Calculated properties

Task: estimate the transition-state theory on r²SCAN+rVV10 result for the reaction C2H5O* → C2H4O + H* at a full inhibitor layer of ethanol (bound by EtOH → C2H5O* + ½ H2; 5.7 per nm²) on clean Ru(0001) (surface cell area 1.57 nm²) (remark: this method missed its lab check on layers' densities and losses; the loss may only thin the layer).
Answer: log10 of the net turnover frequency in s⁻¹ at 150 °C, neglecting competing reactions 3.2, log10 of the net turnover frequency in s⁻¹ at 250 °C, neglecting competing reactions 6.1, log10 of the net turnover frequency in s⁻¹ at 350 °C, neglecting competing reactions 8.0 and log10 of the net turnover frequency in s⁻¹ at 450 °C, neglecting competing reactions 9.2

Q: What does ωB97M-V//ωB97X-D3(BJ) give for the gas-phase dissociation ZrCp(NH2)3⁺ → ZrCp(NH2)2⁺ + NH2 (remark: not checked against measurements)?
A: The E_diss at 0 K is 1.80 eV.

Task: estimate the HSE06-D3(BJ)//r²SCAN+rVV10 result for the reaction O-H* + Ru(cymene)(chd) → O-Ru(chd)(cymene·H)* (Ru(cymene)(chd) = (1,3-cyclohexadiene)(p-cymene)ruthenium) on amorphous SiO2 surface with an OH density of 4.1 nm⁻² (surface cell area 1.45 nm²) (remark: not checked against measurements; one patch of a glass that a learned potential made; the reference surface relaxed to a lower form; the slab has a lower form).
Answer: ΔE_rxn (separated reactants → adsorbed products, surface annealed) -0.85 eV

Task: estimate the ωB97X-D3(BJ) result for gaseous SnMe(NMe2)3⁻ (doublet, anion of: tris(dimethylamido)(methyl)tin).
Answer: maximum N–Sn–N valence angle 166 degrees

Task: estimate the scalar-relativistic PBE0 result for a free pair of neutral neon and lead atoms (lowest-energy electronic solution found, head-on encounter, energy as E_CM) (remark: not checked against measurements).
Answer: turning-point distance for a collision energy of 300 eV 0.769 Å, turning-point distance for a collision energy of 1000 eV 0.540 Å and turning-point distance for a collision energy of 3000 eV 0.3687 Å

Task: estimate the ωB97M-V/SMD//B3LYP-D4 result for H2SO4-assisted hydrolysis of the Si–N bond in the silicon nitride cluster model Si(NHSiH3)3-NH2 in aqueous solution (with 3 extra water molecules treated explicitly, 1 mol L⁻¹ preassembled etchant, via an associative pathway) (remark: this method missed its lab check; the change with temperature is unreliable; ωB97M-V's Si-N barriers are far below those from measured etch rates).
Answer: Gibbs free energy barrier at 80 °C (largest rise from the reactants or any preceding minimum) 36.7 kJ mol⁻¹, decadic logarithm of the Eyring–Polanyi rate per bond in s⁻¹ at 80 °C with the pre-formed etchant complex at 1 mol dm⁻³ 7.4, Gibbs free energy barrier at 160 °C (largest rise from the reactants or any preceding minimum) 39.6 kJ mol⁻¹ and decadic logarithm of the Eyring–Polanyi rate per bond in s⁻¹ at 160 °C with the pre-formed etchant complex at 1 mol dm⁻³ 8.2

Task: estimate the optB88-vdW//rev-vdW-DF2 result for *CH3NC → *CH2NC + *H over Ir(111) (remark: not checked against measurements).
Answer: reaction energy with each species adsorbed separately 0.24 eV

Q: What does r²SCAN+rVV10 give for the removal of one surface atom as InBr(g) on previously adsorbate-free (110) face of InP loaded with 4.1 HBr per square nanometer (1.47 nm² supercell) (remark: not checked against measurements; an upper bound)?
A: The removal energy of the most easily removed site found, with surface species providing any ligands is 3.57 eV.

Task: estimate the PBEsol result for a freestanding NW (wire axis ∥ [100], D = 0.86 nm) of platinum (Fm-3m) (15 atoms per unit cell) (remark: not checked against measurements).
Answer: energy ΔE above the bulk crystalline phase (T = 0 K) 1.086 eV per atom and excess energy per unit nominal surface area at 0 K 2.48 J m⁻²

Q: What does transition-state theory on r²SCAN+rVV10 give for the reaction OH* + BuSH → SBu* + H2O (BuSH = butanethiol) on hydroxylated hexagonal La2O3(0001), with 10.0 OH per nm² (1.20 nm² cell, gas at 10 Pa) (remark: not checked against measurements; an upper limit; the slab has a lower form; the surface has many forms, and lower ones may exist)?
A: The Arrhenius activation energy for desorption of the gaseous product at 250 °C is 0.76 eV, the log10(ν_des / s⁻¹) of the gaseous product at 250 °C is 16.3 and the base-10 logarithm of the product desorption rate constant in s⁻¹ at 250 °C is 9.0.

Task: estimate the r²SCAN molecular dynamics result for one impact of a neutral 25 eV Ar atom on clean W(110) (normal impact on a slab at 0 K, aimed 0.1 Å away from the topmost W, with a top W atom 0.10 Å off the incident axis and another W, 2.1 Å deep, 1.48 Å off it, signed depth from the topmost host atom, negative outward) (remark: one trajectory, not a mean).
Answer: ΔE_pot at 1.2 fs -0.03 eV, ΔE_pot at 7.1 fs -0.03 eV, ΔE_pot at 13 fs 0.09 eV, ΔE_pot at 19 fs 0.95 eV, ΔE_pot at 25.3 fs 10.66 eV and ΔE_pot at 29.6 fs 21.42 eV

Q: What does ωB97M-V/SMD//B3LYP-D4 with no outer waters give for [Fe(C4H5O6)(H2O)4]2+ (solvent: water) (octahedral, sextet, ligand bound by 1 alcohol OH and 1 carboxyl O, protonated at alcohol O, carboxyl O and coordinated alcohol O; ligand, in any protonation state: L-tartrate)?
A: The E(HOMO) is -10.714 eV, the ε_LUMO (orbital may be diffuse) is -2.210 eV, the solvation free energy (continuum model) is -1043.1 kJ mol⁻¹ and the dipole moment about the center of mass is 24.09 D.

Task: estimate the HSE06 result for S on the N site (S_N) in disilicon dinitride oxide (Cmc21) (remark: the host's gap may be too narrow; this method missed its lab check).
Answer: charge-state transition level (+1/-1) referenced to the VBM 4.61 eV, charge-state transition level (+1/-1) under the CBM 1.98 eV, charge-state transition level (-1/-3) referenced to the VBM 5.57 eV and charge-state transition level (-1/-3) under the CBM 1.03 eV

Q: What does ωB97X-D3(BJ) give for gaseous NF⁻ (doublet, anion of: nitrogen monofluoride)?
A: The zero point energy (ZPE) is 0.049 eV and the harmonic vibrational frequency is 796 cm^-1.

Task: estimate the r2SCAN result for an O atom (bonded to 1 In, 1 Ga and 1 Zn; 2.68 Å from the defect) at an O vacancy holding two H (charge 0; as two H on metals; the missing O was bonded to 2 In and 1 Zn; nearest metals In at 2.1 Å, In at 2.5 Å, Zn at 2.5 Å, Zn at 2.6 Å and Zn at 3.7 Å) in a-InGaZnO4 (low density, 4.75 g/cc) (remark: not checked against measurements; a learned potential made the glass; with the core hole its sign may differ).
Answer: O 1s binding energy shift in the initial-state approximation, relative to the O mean in the pristine film 0.32 eV and initial-state ΔBE(O 1s) vs. the same atom without the defect 0.60 eV

Task: estimate the r2SCAN result for polar Pca2₁ ZrO2 containing Ca on 3.12% of cation sites together with compensating O-site vacancies on 1.56% of O sites ((111) film, -3% epitaxial strain, one Zr31CaO63 SQS supercell) (remark: not checked against measurements).
Answer: calculated energy band gap (counting any defect levels) 4.03 eV